Simulation summary

DFT (PBE) predicts that Sr₄AlNbO₈ (strontium aluminum niobium oxide) (space group #12) (remark: doubtful) has an electron effective mass of 1.07 m₀.